Computed values

α-cristobalite SiO2(101) with 4.9 single silanols per nm², etch step (*CH2)(*O)2SiF + H2O(g) → (*O)2SiF(OH) + *CH3 (H2O breaking the Si-C back bond; CH2 in place of one of the site's O neighbours), 1.63 nm² cell by transition-state theory on ωB97M-V//r²SCAN+rVV10 with a CCSD(T) cluster correction (remark: r2SCAN+rVV10 missed its lab check on barriers) → log10 of the rate of crossing the barrier in s⁻¹ (from the gas at 1 Torr, per free site, 25 °C) -33.8, log10 of the rate of crossing the barrier in s⁻¹ (from the gas at 1 Torr, per free site, 250 °C) -18.5, log10 of the rate of crossing the barrier in s⁻¹ (from the gas at 1 Torr, per free site, 600 °C) -10.2, log10 of the rate constant of crossing the barrier in s⁻¹ (from the adsorbed state, 25 °C) -30.9, log10 of the rate constant of crossing the barrier in s⁻¹ (from the adsorbed state, 250 °C) -12.4, log10 of the rate constant of crossing the barrier in s⁻¹ (from the adsorbed state, 600 °C) -2.5
H-covered Si(110), reaction Si3H8(g) + H* → Si2H5* + SiH4(g) (exchange with a surface group; the molecule's Si atom gives one of its own H atoms to the leaving group, and takes the surface's) at a surface Si atom, 1.25 nm² cell by transition-state theory on rev-vdW-DF2//r²SCAN+rVV10 (remark: not checked against measurements) → log10 of the rate of crossing the barrier in s⁻¹ (from the gas at 1 Torr, per free site, 400 °C) -8.8, log10 of the rate of crossing the barrier in s⁻¹ (from the gas at 1 Torr, per free site, 600 °C) -6.4, log10 of the rate of crossing the barrier in s⁻¹ (from the gas at 1 Torr, per free site, 800 °C) -4.8, log10 of the rate of crossing the barrier in s⁻¹ (from the gas at 1 Torr, per free site, 1000 °C) -3.8, log10 of the rate constant of crossing the barrier in s⁻¹ (from the adsorbed state, 400 °C) 0.2, log10 of the rate constant of crossing the barrier in s⁻¹ (from the adsorbed state, 600 °C) 3.0